First-principles data

r²SCAN predicts that the BaGaF5(110) surface (space group P2_12_12_1) has a surface energy γ of 0.38 J/m^2.